{"compound": "bare GaAs(110)", "system": "recoil ejection of Ga from the surface, kick 25° from the outward normal at a random open azimuth to the Ga atom, which has 3 Ga-As bonds to the surface and lies 0.66 Å below the highest atom, 1.35 nm² cell at 0 K", "method": "r2SCAN molecular dynamics", "remark": "not checked against measurements", "estimated outward kinetic energy E_k retained by the gallium atom after ejection by a recoil of 6.752 eV [eV]": 0.21, "estimated outward kinetic energy E_k retained by the gallium atom after ejection by a recoil of 7.209 eV [eV]": 0.52, "estimated outward kinetic energy E_k retained by the gallium atom after ejection by a recoil of 9.239 eV [eV]": 2.20}